Calculated properties

monoclinic Br2 Ge1 I4 In2 Pb1 (#8)
functional: PBEsol
hole conductivity effective mass (directional harmonic mean): 0.597 mₑ
frequency of the highest optical mode at Γ in the computed cell: 146.2 1/cm
mixing energy relative to InGeI2Br and InPbI2Br in the Cm structure: 5.261 meV/atom

tetragonal calcium magnesium oxide (CaMgO2) (#129)
functional: LDA
mean atomic volume: 12.3 Å³ per atom

tetragonal Ga3 Mg1 (#123)
functional: PET-OMAD-S (machine-learned potential)
E_form: -0.09 eV/atom

monoclinic Br4 V1 Zn1 (#12), keeping the VCdBr4 lattice
functional: HSE06+D3(BJ)
theoretical bandgap energy: 2.87 eV